| Crystal | Space group | Method | Theoretical band gap [eV] |
|---|---|---|---|
| Cd3Ag2Zn2P4 | P-3m1 | r²SCAN | 0.0 |